Computed values

rhombohedral Bi2Te3 (R-3m), B on Bi's site, in the growth that favours it most, with chemical potentials relative to the elements of 0 eV for B and -0.67 eV for Bi; r2SCAN+rVV10 with HSE06 band edges (remark: the defect may not keep this charge in a larger cell; not checked against measurements); defect formation energy ΔHD,q (q = -1, EF = EV): 2.58 eV; defect formation energy ΔHD,q (q = -2, EF = EV): 3.64 eV
gas-phase reaction TaEtCl4 → TaCl4 + Et; a collision-limit estimate on r2SCAN-D4//PBE0-D3(BJ) (remark: not checked against measurements); log₁₀ of the upper-bound high-pressure-limit rate coefficient in s⁻¹ at 200 °C: -2.3; log₁₀ of the upper-bound high-pressure-limit rate coefficient in s⁻¹ at 300 °C: 1.5; log₁₀ of the upper-bound high-pressure-limit rate coefficient in s⁻¹ at 400 °C: 4.2
anatase titanium dioxide, F in an interstitial position; hybrid DFT (HSE06) (remark: the guest may have taken a host atom's site); distance between F and its nearest neighbor Ti in the +3 charge state: 2.06 Å; distance between F and its nearest neighbor Ti in the +2 charge state: 2.06 Å; distance between F and its nearest neighbor Ti in the +1 charge state: 2.06 Å
Ca-doped SrTiO3 perovskite (7 Ca replacing Sr per 8 f.u.), one quasi-random cell, stress-free, space group Pm, pseudocubic axes a ≤ b ≤ c, single domain at 0 K and fixed strain; DFT (PBEsol) (remark: the same calculation in r2SCAN+rVV10 missed its lab check; a very soft mode makes the permittivity uncertain along one axis; functionals disagree over twofold along one direction; functionals disagree on how polar it is; the cell is polar, so this may be a frozen ferroelectric's response; omits the quantum motion that keeps real SrTiO3 non-polar); isotropic average of the static dielectric tensor: 530; εa(0): 520; static permittivity εb: 720; total (ionic + electronic) dielectric constant in the c direction: 359
gas-phase dissociative electron attachment e⁻ + PHEt → PH + C2H5⁻; B2GP-PLYP-D3(BJ)//ωB97X-D3(BJ) (remark: not checked against measurements); thermochemical threshold at 0 K: 3.03 eV
ZrF4 in its bulk form (C2/c), etch reaction ZrF4(s) + CH3OH(g) → ZrF3(OCH3)(g) + HF(g); HSE06-D3(BJ)//r2SCAN+rVV10 (remark: only r2SCAN+rVV10 has a lab check's verdict); net reaction energy per atom removed: 2.61 eV
diffusion of the Si self-interstitial along the coincidence interface of Si-terminated CoSi2(111) with N-terminated WC-type TaN(0001), matched at 7:12 surface cells, rotated by 10.9°, TaN strained by -2.2% and -2.2%; RPBE (remark: the same calculation in r2SCAN missed its lab check; an idealized interface; the defect's lowest form includes an antisite, and might come apart; a lower structure may exist; the clean interface may be only metastable); segregation energy relative to the same defect in bulk CoSi2 (negative = favourable): -2.14 eV
clean (0001) facet of Ru, reaction AlMe3 → C3H8Al* + H* (by C-H scission; AlMe3 = trimethylaluminium) at a full inhibitor layer of butanethiol (bound by BuSH → C4H9S* + ½ H2; 5.7 per nm²), in-plane cell area 1.57 nm², pressure of the gas 10 Pa; transition-state theory on optB88-vdW//r2SCAN+rVV10 (remark: not checked against measurements; a higher saddle may lie on the way; from a constrained structure, not a true saddle; other bonds change too; the inhibitors move aside, over an unknown barrier; the top may be a constrained point on the way into the layer; with estimated vibrations); decadic logarithm of the rate coefficient in s⁻¹ for reaction out of the adsorbed state at 250 °C: -14.8
alpha-Ga2O3 (R-3c), Gd on Ga's site; DFT (r2SCAN); distance between Gd and its nearest neighbor O in the +1 charge state: 2.13 Å; displacement of Gd from the lattice site in charge state +1: 0.34 Å; distance between Gd and its nearest neighbor O in the 0 charge state: 2.13 Å; displacement of Gd from the lattice site in charge state 0: 0.28 Å
the first intermediate in the aqueous cleavage of the Si-N bond of Si(NH2)3-NHSiH3 (a cluster model of silicon nitride) by HO2⁻ (keeping its O-O bond), 3 further explicit waters, etchant at 1 mol/L, associative path; at this point: adduct; B3LYP-D4/C-PCM; d(Si–N) for the bond to the leaving group: 1.757 Å; new Si–O bond length: 1.938 Å; angle of the new bond relative to the bond to the leaving group: 84 °
gas-phase dissociative electron attachment e⁻ + RuCpMe → RuMe + Cp⁻; PBE0-D3(BJ)//ωB97X-D3(BJ) (remark: not checked against measurements); thermochemical threshold at 0 K: 2.00 eV
gas-phase ion-pair formation e⁻ + toluene → C7H7⁺ (SMILES Cc1[c]cccc1) + H⁻ + e⁻; r2SCAN-D4//ωB97X-D3(BJ) (remark: not checked against measurements); thermochemical threshold at 0 K: 11.85 eV